Calculated properties

crystal; space group; theory; remark; result
NaTl2GaBr4; P2/m; r2SCAN+rVV10 shifted to the HSE06 gap; -; "n (E ∥ b, λ = 589 nm) 2.34; refractive index at 589 nm in a direction 25° from the a axis 2.34; refractive index at 44° from [001] at a wavelength of 589 nm 2.37"
orthorhombic BaCdF4; Cmc21, orthorhombic; DFT-r2SCAN; -; "energy above the hull (EAH) 35 meV per atom; cohesive energy E_c 4.41 eV per atom; density 5.27 g/cm^3"
monoclinic Y3Zn2In4; C2/m, monoclinic; DFT-r2SCAN; -; "first-neighbor distance r(Zn–In) 2.65 angstrom; first-neighbor distance r(Y–Zn) 3.19 angstrom; first-neighbor distance r(Y–In) 3.22 angstrom"
monoclinic SnTe5; C2/m, monoclinic; r2SCAN+rVV10; metallic, and in good metals electrons carry most of the heat; "Pugh's ratio B/G 1.98; longitudinal acoustic velocity 2.64 km s⁻¹; transverse sound velocity 1.45 km s⁻¹; mean sound velocity v_m 1.61 km s⁻¹; T_D 150 K; κ_L,min 0.30 W/mK"
Sr3LaMn2Ti2O12; P1; r2SCAN+U; -; "La-site V_zz 5.47 ×10²¹ V/m²; asymmetry parameter η of the La EFG tensor 0.78; modulus of the lanthanum nuclear quadrupole coupling e²Qq/h 27.2 MHz; highest NQR transition frequency for La 5.46 MHz"
orthorhombic Sr3Zn2Ge3; Cmcm, orthorhombic; DFT-r2SCAN; -; "interband imaginary permittivity ε″ at 3 eV 19; interband imaginary permittivity ε″ at 5 eV 5.5"
TiTa3Nb4; P4/mmm; DFT-r2SCAN; -; "n(Ti 3d) per atom summed over filled states 2.8; normalized first moment of the occupied Ti 3d projected density of states about E_F -1.21 eV; n(Ta 5d) per atom summed over filled states 4.0; normalized first moment of the occupied Ta 5d projected density of states about E_F -1.65 eV; n(Nb 4d) per atom summed over filled states 4.3; normalized first moment of the occupied Nb 4d projected density of states about E_F -1.68 eV"
LaEuPt2Ge4; Amm2; DFT-r2SCAN; -; "PDOS(E_F) of lanthanum 5d orbitals per eV per atom of La 0.45; PDOS(E_F) of lanthanum 4f orbitals per eV per atom of La 0.089; PDOS(E_F) of europium 5d orbitals per eV per atom of Eu 0.39; PDOS(E_F) of europium 4f orbitals per eV per atom of Eu 1.12; PDOS(E_F) of platinum 5d orbitals per eV per atom of Pt 0.26; PDOS(E_F) of germanium 4s orbitals per eV per atom of Ge 0.080"